Relaxed structures from a DFT study of interstitial O near the interface of amorphous Al2O3 on bixbyite In2O3(001)

They can include metastable forms and reference structures, such as a clean host or a free molecule. Learned potentials proposed many of the starting structures, and made any amorphous part.

A periodic cell (Al88In96O277, charge +1, net moment 1 μB), relaxed in HSE06:
461
Lattice="10.1571 10.1571 0 -10.1571 10.1571 0 0 0 26.5713" pbc="T T T"
O -0.571 3.223 -0.002
O -3.705 3.981 0.162
O -3.724 14.142 0.18
O 1.945 14.659 0.249
O 1.951 4.498 0.265
O -6.295 9.486 0.36
O 3.865 9.485 0.362
In -7.487 7.774 0.931
In 2.675 7.777 0.95
In -2.286 2.683 1.12
In 0.083 4.951 1.08
In -2.546 7.753 1.135
In 7.593 7.765 1.128
In 0.207 9.831 1.071
In -2.295 12.845 1.115
In 0.079 15.112 1.06
In 0.198 19.997 1.058
In 2.714 2.793 1.243
In -4.815 5.413 1.235
In -4.872 10.727 1.246
In 5.285 10.733 1.247
In 2.71 12.947 1.224
In 5.34 5.432 1.264
O -0.848 1.24 2.105
O 1.189 6.423 2.148
O -3.849 9.086 2.119
O 6.303 9.096 2.132
O -0.856 11.389 2.103
O 1.183 16.583 2.137
O 4.187 14.194 2.237
O -6.161 6.77 2.29
O 3.997 6.79 2.333
O -5.96 14.2 2.27
O -8.463 9.165 2.398
O 1.705 9.166 2.418
O -1.415 4.129 2.485
O -3.364 6.317 2.507
O -1.093 8.664 2.482
O -6.497 11.5 2.549
O -1.425 14.289 2.475
O -3.376 16.512 2.517
O -1.099 18.822 2.462
O 3.656 11.498 2.551
O -3.665 11.879 2.643
O 6.492 11.888 2.631
O 1.377 3.624 2.694
O 1.371 13.78 2.665
In 2.651 5.234 3.324
In -2.342 10.28 3.334
In 7.816 10.282 3.324
In 2.641 15.394 3.299
In -4.639 7.709 3.606
In 0.478 7.753 3.645
In -0.172 12.815 3.644
In 0.46 17.915 3.629
In -0.186 2.674 3.684
In 5.509 7.773 3.664
In -5.23 12.818 3.784
In 4.904 12.836 3.762
In -7.538 10.315 3.957
In 2.657 10.313 3.987
In -2.369 15.413 4.029
In -2.37 5.216 4.059
O -6.222 8.615 4.668
O 1.34 1.702 4.846
O -1.05 6.805 4.809
O 3.997 8.733 4.756
O -3.39 9.129 4.818
O 1.337 11.855 4.833
O 6.432 13.835 4.827
O -1.067 16.983 4.804
O 3.674 4.097 4.94
O 1.737 6.349 4.885
O 6.776 9.195 4.853
O 8.739 11.429 4.869
O -1.42 11.461 4.882
O -3.69 13.853 4.863
O 3.641 14.298 4.908
O 1.701 16.498 4.866
O -3.842 6.435 5.236
O 6.312 6.439 5.235
O -8.923 9.106 5.195
O 1.238 9.106 5.208
O -0.891 14.243 5.205
O -0.962 4.033 5.261
O -6.076 11.409 5.253
O 4.083 11.497 5.282
In -5.067 9.721 6.072
In 0.146 0.495 6.222
In -2.387 2.695 6.23
In 2.686 2.692 6.241
In 0.153 5.581 6.218
In -7.543 7.731 6.205
In -2.402 7.777 6.207
In 2.672 7.786 6.212
In 7.742 7.792 6.208
In 5.22 9.977 6.208
In 0.142 10.65 6.21
In 2.668 12.866 6.224
In -2.231 13.03 6.239
In 5.21 15.05 6.235
In 0.159 15.77 6.227
In -4.944 15.071 6.256
O -3.713 11.439 6.679
O 1.259 4.049 7.208
O -6.064 6.434 7.193
O 4.096 6.464 7.201
O -0.982 9.125 7.197
O 6.336 11.524 7.182
O 1.244 14.201 7.213
O -0.978 19.276 7.179
O -6.574 9.135 7.52
O 3.631 9.22 7.543
O -4.739 11.578 7.479
O -1.443 16.514 7.548
O -1.036 1.725 7.637
O -3.369 4.127 7.555
O -1.434 6.377 7.558
O 1.326 6.823 7.639
O 6.403 8.764 7.621
O -3.768 8.852 7.609
O -8.429 11.444 7.588
O 1.673 11.44 7.587
O -3.378 14.238 7.625
O -1.1 11.885 7.654
O 4.01 13.818 7.671
O -6.164 13.898 7.723
O 1.317 16.958 7.659
In 2.647 5.28 8.45
In 7.748 10.334 8.405
In 2.682 15.393 8.443
In -2.333 10.279 8.478
In -5.305 7.797 8.75
In 0.49 2.715 8.768
In -0.197 7.767 8.78
In 4.857 7.813 8.755
In 0.499 12.863 8.78
In 5.564 12.867 8.775
In -0.214 17.958 8.766
In -4.705 13.118 9.036
In -2.399 5.25 9.089
In -7.486 10.328 9.101
In 2.67 10.332 9.107
In -2.37 15.442 9.12
O 6.411 6.849 9.843
O -3.743 6.851 9.821
O -3.379 11.513 9.833
O -1.054 3.674 9.867
O 1.326 8.764 9.893
O 8.721 9.226 9.93
O 6.784 11.456 9.937
O 4.006 11.897 9.928
O -1.038 13.834 9.869
O 1.326 18.927 9.885
O 1.691 4.142 9.992
O 3.633 6.405 9.971
O -1.412 9.2 9.974
O -6.168 11.922 9.997
O 1.708 14.29 9.986
O 3.629 16.558 9.958
O 1.244 1.371 10.348
O -3.8 4.083 10.295
O -0.974 6.436 10.331
O -6.076 9.179 10.289
O 4.079 9.167 10.317
O -0.958 16.609 10.334
O 1.246 11.525 10.36
O -3.731 14.317 10.423
In -2.385 2.727 11.282
In 0.125 4.887 11.313
In -4.917 5.619 11.276
In 5.237 5.684 11.335
In -7.481 7.836 11.301
In -2.43 7.784 11.303
In 2.681 7.838 11.311
In 7.723 7.823 11.285
In 0.141 9.999 11.337
In -4.976 10.695 11.331
In 5.188 10.705 11.328
In -2.333 12.868 11.293
In 0.147 15.053 11.314
In 0.115 20.171 11.306
In 2.639 2.69 11.387
In 2.682 12.849 11.354
O -3.861 9.157 12.208
O 6.285 9.161 12.23
O -6.032 14.22 12.153
O 4.13 14.212 12.166
O 1.232 6.439 12.348
O -0.99 1.386 12.374
O -0.981 11.532 12.379
O 1.237 16.6 12.35
O -1.416 4.132 12.636
O -3.37 6.372 12.601
O -1.059 8.777 12.648
O -3.742 11.977 12.591
O 6.411 11.986 12.632
O -1.395 14.29 12.642
O -3.349 16.567 12.621
O -1.061 18.948 12.632
O -6.131 6.891 12.673
O 4.021 6.903 12.706
O -8.475 9.207 12.652
O 1.686 9.197 12.67
O 1.354 13.818 12.748
O 1.337 3.664 12.765
O 3.618 11.474 12.844
O -6.536 11.476 12.855
In 2.726 5.283 13.391
In -2.488 10.291 13.438
In 7.668 10.305 13.435
In 2.738 15.441 13.388
In 0.394 7.746 13.809
In 0.39 17.921 13.792
In -0.18 2.73 13.928
In -4.648 7.742 13.938
In -5.234 12.902 13.851
In -0.157 12.898 13.929
In 4.916 12.896 13.865
In 5.523 7.765 13.954
In -2.293 5.312 14.156
In -2.283 15.479 14.155
In -7.595 10.223 14.289
In 2.567 10.225 14.294
O 3.817 4.251 14.803
O 3.813 14.403 14.808
O -1.246 6.984 14.858
O -3.175 8.948 14.869
O 6.995 8.967 14.882
O -1.237 17.151 14.857
O -5.987 9.055 14.978
O 4.169 9.057 14.995
O 1.056 1.41 15.074
O -3.445 3.574 15.089
O 1.056 11.567 15.074
O -3.445 13.73 15.078
O -4.051 6.141 15.246
O 6.115 6.144 15.248
O 2.137 6.283 15.249
O -1.483 11.284 15.194
O 8.675 11.292 15.199
O -4.346 11.399 15.181
O 5.799 11.405 15.207
O -0.821 4.167 15.33
O -0.822 14.323 15.334
O 2.151 16.44 15.251
O 1.106 8.905 15.436
O 1.105 19.063 15.429
Al -2.905 12.163 15.787
Al 7.248 12.162 15.795
Al -2.157 8.069 15.947
Al 8.009 8.075 15.951
Al -0.013 0.174 16.091
Al -5.37 10.298 16.078
Al -0.016 10.328 16.091
Al 4.779 10.3 16.096
O -6.811 11.321 16.239
O 3.337 11.319 16.249
Al -4.131 4.741 16.261
Al 3.054 4.922 16.283
Al -4.127 14.898 16.257
Al 3.052 15.08 16.285
O 1.598 3.863 16.411
O 1.595 14.02 16.412
Al 1.921 2.086 16.721
Al 0.051 4.768 16.719
Al 1.672 7.286 16.677
Al 1.916 12.245 16.728
Al 0.05 14.924 16.724
Al 1.672 17.442 16.674
O -1.018 9.058 16.914
O -1.012 19.22 16.919
O -5.527 14.249 17.115
O 4.627 14.25 17.118
O 0.107 6.499 17.19
O 0.107 16.655 17.189
O -2.698 4.876 17.395
O -3.093 7.602 17.357
O 7.069 7.605 17.358
O -2.695 15.032 17.395
O 0.645 1.07 17.527
O 0.638 11.227 17.527
O 2.852 6.114 17.637
O -4.577 9.9 17.575
O 5.574 9.898 17.589
O -2.857 12.22 17.553
O 7.302 12.218 17.56
O 2.851 16.27 17.642
O 1.462 8.491 18.026
O 1.464 18.649 18.02
O -0.394 3.933 18.312
O -0.394 14.09 18.318
Al -2.159 3.473 18.415
Al -2.567 6.32 18.404
Al -0.295 8.136 18.357
Al -2.159 13.628 18.416
Al -2.563 16.478 18.402
Al -0.292 18.295 18.36
O 2.456 2.774 18.46
O 2.452 12.932 18.464
Al -4.3 8.299 18.574
Al 5.858 8.296 18.58
Al -5.983 13.359 18.559
Al 4.171 13.361 18.562
Al -3.648 10.973 18.717
Al 6.511 10.972 18.723
O -6.012 7.998 18.971
O 4.145 7.991 18.975
Al 1.099 3.585 19.346
Al -7.558 8.71 19.349
Al -9.393 10.861 19.268
Al 0.762 10.857 19.268
Al 3.365 6.219 19.395
O -3.95 6.594 19.398
O 6.214 6.593 19.4
O -1.256 6.953 19.447
Al 2.602 8.709 19.352
O -5.146 11.97 19.379
O 5.01 11.973 19.38
Al 1.098 13.74 19.356
Al 3.379 16.385 19.394
O -1.252 17.111 19.446
O -3.338 9.41 19.594
O 6.824 9.408 19.597
O -0.417 9.536 19.601
O -0.412 19.694 19.603
O -3.222 3.908 19.723
O 4.293 4.566 19.654
O -3.222 14.064 19.724
O 4.291 14.726 19.655
O -7.696 10.417 19.764
O 2.46 10.417 19.763
O -2.44 11.603 20.04
O 7.719 11.603 20.044
O 0.303 2.191 20.159
O 1.887 4.873 20.248
O 0.302 12.343 20.162
O 2.12 7.32 20.304
O 1.89 15.017 20.271
O 2.118 17.472 20.295
Al -4.212 5.313 20.596
Al -4.21 15.47 20.596
Al -1.917 9.833 20.653
Al 8.243 9.833 20.655
Al -6.223 11.174 20.775
Al 3.932 11.175 20.775
Al -3.666 12.725 20.918
Al 6.488 12.727 20.917
O -5.867 6.267 21.211
O 4.291 6.261 21.212
Al -1.586 6.783 21.252
Al -1.587 16.94 21.251
Al 3.691 4.245 21.413
Al 3.684 14.403 21.413
O -7.055 12.637 21.509
O 3.099 12.636 21.51
Al -0.896 2.266 21.551
Al 1.671 6.16 21.636
Al -0.894 12.421 21.556
Al 1.671 16.32 21.635
O -2.845 5.678 21.732
O -4.622 11.387 21.736
O 5.533 11.386 21.733
O -2.845 15.835 21.735
O -2.256 8.372 21.794
O 7.902 8.372 21.794
O -6.415 9.503 21.78
O 3.741 9.499 21.778
O -4.706 14.105 21.788
O 5.448 14.106 21.786
O -0.097 6.119 21.996
O -0.977 10.692 22.013
O 9.183 10.694 22.012
O -0.098 16.276 21.993
O -2.398 2.947 22.106
O -2.397 13.102 22.109
Al -6.165 7.723 22.193
Al 3.991 7.719 22.191
O 0.148 3.39 22.491
O 0.15 13.547 22.493
O 2.495 4.675 22.686
O 2.503 14.832 22.705
Al 1.826 2.864 22.808
Al 1.828 13.016 22.812
O 2.408 7.348 22.865
O 2.405 17.51 22.858
O -8.657 11.139 22.953
O 1.499 11.133 22.952
Al -3.212 4.242 23.079
Al -3.212 14.398 23.083
Al -7.213 10.164 23.207
Al 2.942 10.158 23.206
Al -3.211 8.306 23.336
Al 6.944 8.306 23.333
Al 0.013 0.089 23.401
Al -0.185 4.957 23.394
Al 0.011 10.242 23.402
Al -0.187 15.114 23.391
O -4.928 7.737 23.483
O 5.227 7.734 23.483
Al -4.423 11.355 23.48
Al 5.731 11.353 23.475
O 0.126 8.583 23.963
O -3.254 10.03 23.982
O 6.902 10.031 23.977
O 0.122 18.742 23.957
O -6.041 11.085 24.133
O 4.115 11.081 24.129
O -1.714 4.692 24.159
O -4.023 5.391 24.174
O -3.989 12.893 24.176
O 6.167 12.89 24.168
O -1.714 14.85 24.161
O -4.024 15.547 24.18
O -2.198 7.406 24.437
O -2.202 17.563 24.435
Al 1.769 7.706 24.539
Al 1.765 17.866 24.532
O 1.646 3.164 24.591
O 0.866 5.88 24.56
O 1.648 13.311 24.593
O 0.864 16.038 24.554
O -7.651 9.356 24.658
O 2.509 9.353 24.66
O -0.663 1.063 24.783
O -0.664 11.215 24.783
Al -5.317 6.359 24.889
Al 4.835 6.357 24.893
Al 2.33 15.024 25.135
Al 2.325 4.868 25.152
Al -2.65 5.83 25.236
Al -2.65 15.99 25.235
O 4.107 4.592 25.301
O 4.115 14.749 25.313
Al -0.693 7.789 25.397
Al -2.228 10.511 25.377
Al 7.928 10.516 25.37
O 3.145 16.975 25.448
Al -0.696 17.948 25.392
O 3.144 6.818 25.463
Al 0.471 2.262 25.576
Al 0.469 12.413 25.575
Al -4.895 13.431 25.58
Al 5.269 13.425 25.576
Al -6.931 10.638 25.754
Al 3.23 10.632 25.752
O -4.12 6.722 26.288
O 6.03 6.723 26.295
O 0.887 8.085 26.337
O -1.532 9.157 26.319
O 8.62 9.159 26.311
O 0.884 18.241 26.327
O -5.941 12.168 26.441
O 4.218 12.164 26.435
O -1.358 6.353 26.538
O -8.567 11.338 26.532
O -3.206 11.315 26.536
O 1.589 11.333 26.534
O 6.952 11.317 26.531
O -1.364 16.512 26.536
O -0.576 13.373 26.567

A periodic cell (Al88In96O277), relaxed in HSE06:
461
Lattice="10.1571 10.1571 0 -10.1571 10.1571 0 0 0 26.5713" pbc="T T T"
O -3.707 3.988 0.165
O -3.719 14.148 0.174
O 1.945 14.652 0.25
O 1.948 4.494 0.259
O -6.289 9.483 0.349
O 3.869 9.484 0.36
In -7.482 7.776 0.941
In 2.675 7.777 0.958
In -2.285 2.686 1.124
In 0.088 4.947 1.092
In -2.543 7.756 1.146
In 7.603 7.763 1.139
In 0.207 9.833 1.078
In -2.291 12.843 1.119
In 0.083 15.107 1.075
In 0.205 19.998 1.066
In 2.716 2.795 1.241
In -4.871 10.728 1.244
In 5.289 10.73 1.249
In 2.713 12.946 1.232
In -4.805 5.425 1.255
In 5.349 5.434 1.272
O -0.844 1.242 2.104
O 1.196 6.427 2.148
O -3.848 9.089 2.116
O 6.309 9.095 2.133
O -0.852 11.393 2.093
O 1.189 16.585 2.137
O 4.191 14.197 2.236
O -6.156 6.78 2.306
O 4.004 6.793 2.335
O -5.962 14.203 2.259
O -8.453 9.165 2.398
O 1.71 9.168 2.417
O -1.416 4.129 2.486
O -3.36 6.33 2.515
O -1.085 8.664 2.48
O -6.501 11.499 2.523
O 3.661 11.498 2.549
O -1.421 14.29 2.476
O -3.366 16.509 2.522
O -1.09 18.823 2.465
O -3.66 11.882 2.632
O 6.497 11.886 2.627
O 1.372 3.632 2.687
O 1.372 13.785 2.668
In 2.655 5.235 3.333
In -2.343 10.279 3.343
In 7.823 10.284 3.329
In 2.648 15.396 3.308
In -4.637 7.736 3.64
In 0.468 17.914 3.639
In -0.176 2.674 3.694
In 0.48 7.755 3.654
In 5.518 7.769 3.672
In -0.169 12.817 3.66
In -5.231 12.823 3.776
In 4.912 12.836 3.763
In -7.519 10.316 3.964
In 2.664 10.313 3.993
In -2.368 15.398 4.045
In -2.367 5.219 4.064
O -6.197 8.656 4.713
O -1.049 6.803 4.809
O 4.004 8.733 4.756
O -3.388 9.136 4.821
O 1.356 11.858 4.832
O 6.44 13.828 4.828
O -3.701 13.857 4.843
O -1.06 16.974 4.804
O 1.348 1.707 4.851
O 3.673 4.114 4.934
O 1.735 6.355 4.885
O 6.786 9.194 4.854
O -1.391 11.445 4.859
O 8.746 11.428 4.87
O 3.652 14.293 4.905
O 1.707 16.5 4.868
O -3.84 6.421 5.23
O 6.316 6.441 5.238
O -8.921 9.107 5.189
O 1.25 9.111 5.208
O -6.082 11.433 5.202
O -0.913 14.222 5.223
O -0.958 4.033 5.259
O 4.1 11.494 5.277
In -5.036 9.825 6.146
In 0.161 0.497 6.225
In -2.378 2.694 6.233
In 0.155 5.58 6.225
In -7.526 7.74 6.206
In -2.412 7.776 6.21
In 2.675 7.788 6.216
In 7.75 7.787 6.212
In 5.229 9.974 6.211
In 0.155 10.657 6.223
In 2.685 12.861 6.227
In -2.285 12.959 6.227
In 5.217 15.047 6.239
In 0.157 15.754 6.229
In -7.431 12.841 6.257
In -4.942 15.067 6.262
O -3.523 11.328 6.826
O 1.258 4.047 7.208
O -6.072 6.415 7.191
O 4.101 6.475 7.197
O -0.98 9.124 7.179
O 6.345 11.52 7.184
O 1.267 14.206 7.206
O -0.97 19.276 7.178
O -6.592 9.123 7.54
O 3.643 9.22 7.545
O -4.786 11.494 7.532
O -1.03 1.724 7.638
O -3.36 4.123 7.558
O -1.428 6.366 7.556
O 1.327 6.83 7.641
O -3.777 8.746 7.609
O 6.411 8.762 7.623
O -8.42 11.446 7.592
O 1.719 11.441 7.585
O -1.021 11.904 7.641
O -3.377 14.241 7.601
O -1.441 16.513 7.551
O 4.025 13.811 7.673
O -6.177 13.923 7.727
O 1.316 16.956 7.654
In 2.647 5.282 8.449
In -2.386 10.311 8.418
In 7.757 10.331 8.403
In 2.685 15.393 8.437
In -5.309 7.785 8.745
In 0.499 2.716 8.767
In -0.212 7.788 8.763
In 4.861 7.81 8.752
In 0.508 12.867 8.771
In 5.573 12.863 8.778
In -0.208 17.95 8.765
In -4.686 13.023 8.955
In -2.394 5.251 9.091
In -7.465 10.329 9.105
In 2.678 10.332 9.109
In -2.382 15.42 9.107
O -3.748 6.83 9.835
O 6.41 6.841 9.839
O -1.051 3.673 9.869
O 1.323 8.768 9.889
O -1.434 9.214 9.94
O 8.723 9.22 9.929
O 6.792 11.449 9.939
O -3.344 11.494 9.905
O 4.017 11.897 9.937
O -1.035 13.839 9.872
O 1.328 18.925 9.891
O 1.691 4.146 9.999
O 3.628 6.41 9.971
O -6.178 11.916 10.017
O 1.713 14.289 9.985
O 3.628 16.549 9.962
O -3.794 4.073 10.3
O -0.971 6.443 10.328
O -6.067 9.169 10.304
O 4.082 9.166 10.319
O -0.964 16.605 10.331
O 1.239 1.372 10.351
O 1.253 11.527 10.359
O -3.762 14.284 10.379
In -2.379 2.723 11.281
In 0.127 4.893 11.308
In -4.912 5.615 11.278
In 5.235 5.658 11.312
In -7.475 7.836 11.299
In -2.437 7.796 11.279
In 2.676 7.838 11.306
In 7.723 7.811 11.277
In 0.122 10.005 11.308
In -4.955 10.701 11.319
In 5.194 10.701 11.327
In -2.347 12.869 11.285
In 0.144 15.05 11.305
In 0.118 20.166 11.299
In 2.642 2.69 11.387
In 2.682 12.848 11.351
O -3.866 9.153 12.22
O 6.288 9.155 12.228
O -6.034 14.22 12.167
O 4.133 14.207 12.17
O 1.236 16.596 12.349
O -0.987 1.382 12.378
O 1.231 6.441 12.353
O -0.976 11.534 12.384
O -1.413 4.13 12.637
O -3.364 6.378 12.602
O -1.066 8.78 12.631
O -3.737 11.978 12.621
O 6.415 11.981 12.634
O -1.397 14.289 12.64
O -3.356 16.554 12.613
O -1.063 18.943 12.629
O -6.13 6.887 12.678
O 4.021 6.9 12.697
O -8.477 9.201 12.658
O 1.676 9.202 12.663
O 1.357 13.818 12.748
O 1.339 3.667 12.77
O 3.62 11.473 12.848
O -6.54 11.477 12.87
In 2.731 5.285 13.391
In -2.486 10.294 13.432
In 7.673 10.299 13.429
In 2.737 15.439 13.384
In 0.385 7.758 13.793
In 0.389 17.918 13.786
In -0.178 2.731 13.924
In -4.642 7.75 13.929
In 5.522 7.76 13.939
In -5.237 12.9 13.854
In -0.159 12.897 13.919
In 4.917 12.896 13.86
In -2.291 5.317 14.149
In -2.285 15.477 14.149
In -7.592 10.221 14.287
In 2.564 10.223 14.285
O 3.825 4.258 14.812
O 3.818 14.407 14.81
O -1.244 6.989 14.858
O -3.173 8.957 14.873
O 6.99 8.966 14.879
O -1.238 17.15 14.856
O -5.988 9.051 14.987
O 4.168 9.057 14.989
O 1.055 1.407 15.077
O -3.444 3.575 15.088
O 1.057 11.567 15.075
O -3.442 13.732 15.084
O -4.045 6.147 15.247
O 6.119 6.15 15.25
O -1.483 11.284 15.201
O 8.674 11.289 15.201
O -4.356 11.406 15.203
O 5.796 11.408 15.21
O -0.821 4.168 15.33
O 2.139 6.28 15.254
O -0.818 14.324 15.33
O 2.144 16.437 15.251
O 1.102 8.902 15.434
O 1.104 19.056 15.434
Al -2.906 12.163 15.789
Al 7.248 12.162 15.791
Al -2.158 8.071 15.946
Al 8.003 8.072 15.947
Al -0.016 0.173 16.091
Al -5.376 10.296 16.086
Al -0.019 10.33 16.088
Al 4.777 10.298 16.092
Al -4.133 4.743 16.254
Al 3.053 4.925 16.285
O -6.818 11.313 16.255
O 3.336 11.317 16.254
Al -4.132 14.9 16.251
Al 3.051 15.084 16.283
O 1.598 3.862 16.415
O 1.597 14.021 16.416
Al 1.917 2.083 16.722
Al 0.052 4.769 16.717
Al 1.667 7.29 16.671
Al 1.914 12.243 16.723
Al 0.052 14.927 16.719
Al 1.668 17.45 16.666
O -1.018 9.059 16.917
O -1.015 19.217 16.918
O -5.527 14.253 17.121
O 4.628 14.253 17.12
O 0.105 6.5 17.192
O 0.106 16.658 17.191
O -2.701 4.878 17.395
O -3.092 7.605 17.359
O 7.067 7.607 17.36
O -2.7 15.035 17.394
O 0.639 1.07 17.529
O 0.637 11.227 17.527
O 2.848 6.116 17.641
O -4.581 9.898 17.584
O 5.572 9.898 17.588
O -2.855 12.219 17.557
O 7.301 12.218 17.559
O 2.849 16.274 17.639
O 1.462 8.492 18.024
O 1.463 18.65 18.023
O -0.396 3.934 18.311
O -0.396 14.092 18.314
Al -2.162 3.475 18.41
Al -2.567 6.322 18.402
Al -0.296 8.136 18.356
Al -2.162 13.633 18.41
Al -2.566 16.48 18.401
Al -0.293 18.293 18.357
O 2.453 2.772 18.463
O 2.452 12.929 18.464
Al -4.301 8.298 18.577
Al 5.856 8.297 18.578
Al -5.986 13.358 18.559
Al 4.17 13.359 18.559
Al -3.646 10.972 18.718
Al 6.509 10.972 18.72
O -6.013 7.994 18.975
O 4.144 7.991 18.976
Al 1.097 3.586 19.345
Al -7.557 8.709 19.349
Al -9.395 10.859 19.267
Al 0.761 10.858 19.266
Al 1.096 13.742 19.349
Al 3.36 6.217 19.396
O -3.947 6.594 19.4
O 6.212 6.594 19.4
O -1.255 6.954 19.447
Al 2.601 8.709 19.351
O -5.146 11.971 19.381
O 5.01 11.972 19.38
Al 3.366 16.378 19.393
O -1.254 17.111 19.447
O -3.337 9.409 19.597
O 6.821 9.408 19.597
O -0.416 9.536 19.602
O -0.415 19.693 19.603
O -3.222 3.906 19.723
O 4.29 4.564 19.656
O -3.222 14.063 19.723
O 4.29 14.723 19.655
O -7.698 10.417 19.764
O 2.459 10.417 19.763
O -2.439 11.6 20.046
O 7.717 11.601 20.045
O 0.301 2.19 20.158
O 1.883 4.876 20.245
O 0.301 12.345 20.159
O 2.117 7.322 20.305
O 1.885 15.028 20.253
O 2.116 17.476 20.3
Al -4.212 5.312 20.595
Al -4.212 15.47 20.595
Al -1.916 9.832 20.655
Al 8.241 9.832 20.655
Al -6.224 11.174 20.775
Al 3.931 11.174 20.775
Al -3.668 12.725 20.918
Al 6.488 12.725 20.917
O -5.868 6.262 21.212
O 4.289 6.261 21.213
Al -1.587 6.782 21.252
Al -1.588 16.94 21.251
Al 3.691 4.244 21.414
Al 3.688 14.403 21.413
O -7.056 12.637 21.509
O 3.1 12.637 21.509
Al -0.897 2.264 21.55
Al 1.67 6.161 21.638
Al -0.897 12.42 21.552
Al 1.67 16.319 21.635
O -2.844 5.676 21.731
O -4.623 11.387 21.737
O 5.532 11.387 21.735
O -2.846 15.835 21.733
O -2.256 8.371 21.795
O 7.901 8.371 21.794
O -6.416 9.5 21.777
O 3.741 9.5 21.779
O -4.706 14.105 21.788
O 5.449 14.105 21.786
O -0.098 6.119 21.996
O -0.975 10.691 22.013
O 9.182 10.693 22.012
O -0.099 16.274 21.993
O -2.399 2.945 22.107
O -2.398 13.102 22.109
Al -6.167 7.72 22.192
Al 3.99 7.719 22.193
O 0.146 3.391 22.487
O 0.147 13.546 22.488
O 2.492 4.676 22.681
O 2.495 14.832 22.689
Al 1.824 2.863 22.806
Al 1.825 13.018 22.807
O 2.406 7.349 22.866
O -8.657 11.137 22.948
O 1.5 11.133 22.949
O 2.404 17.508 22.86
Al -3.211 4.242 23.082
Al -3.213 14.398 23.084
Al -7.214 10.162 23.204
Al 2.943 10.16 23.207
Al -3.211 8.306 23.338
Al 6.944 8.306 23.335
Al 0.012 0.089 23.402
Al -0.185 4.956 23.395
Al 0.012 10.243 23.403
Al -0.187 15.113 23.392
O -4.928 7.737 23.481
O 5.228 7.737 23.482
Al -4.423 11.356 23.481
Al 5.733 11.354 23.478
O 0.125 8.584 23.963
O -3.251 10.032 23.98
O 6.904 10.032 23.978
O 0.121 18.742 23.957
O -6.041 11.083 24.127
O 4.116 11.082 24.129
O -1.714 4.693 24.16
O -4.021 5.393 24.173
O -3.991 12.896 24.172
O 6.168 12.893 24.17
O -1.715 14.851 24.16
O -4.023 15.551 24.178
O -2.198 7.406 24.437
O -2.202 17.564 24.437
Al 1.769 7.708 24.544
Al 1.766 17.865 24.537
O 1.643 3.163 24.587
O 0.868 5.88 24.556
O 1.646 13.314 24.587
O 0.866 16.035 24.552
O -7.652 9.356 24.655
O 2.509 9.355 24.66
O -0.663 1.065 24.78
O -0.662 11.218 24.782
Al -5.319 6.354 24.892
Al 4.835 6.354 24.897
Al 2.325 4.868 25.15
Al 2.328 15.024 25.142
Al -2.651 5.831 25.241
Al -2.652 15.99 25.241
O 4.106 4.591 25.29
O 4.111 14.745 25.295
Al -0.694 7.791 25.401
Al -2.225 10.513 25.378
Al 7.93 10.516 25.373
Al -0.696 17.95 25.396
O 3.144 6.818 25.463
O 3.144 16.971 25.451
Al 0.47 2.264 25.577
Al 0.472 12.417 25.577
Al -4.894 13.433 25.58
Al 5.268 13.428 25.579
Al -6.929 10.639 25.752
Al 3.231 10.634 25.755
O -4.123 6.72 26.288
O 6.03 6.722 26.295
O 0.889 8.085 26.334
O -1.533 9.159 26.318
O 8.622 9.161 26.313
O 0.888 18.239 26.324
O -5.942 12.17 26.43
O 4.22 12.165 26.435
O -1.358 6.355 26.539
O -8.568 11.336 26.526
O -3.209 11.323 26.525
O 1.594 11.337 26.531
O 6.952 11.321 26.528
O -1.362 16.514 26.537
O -0.572 3.225 26.567
O -0.576 13.38 26.562
